{"formula": "Al₂Ge₂O₇", "sg": "C2/c, #15", "xc": "mTASK", "calculated electronic band gap [eV]": 6.00}
{"formula": "SnPb₂SSe₂", "sg": "I4/mmm, #139", "xc": "HSE06", "remark": "doubtful: the cells may differ in a second way, such as a distortion that only some of them made, so their differences needn't come from the stated change", "calculated electronic band gap [eV]": 0.51}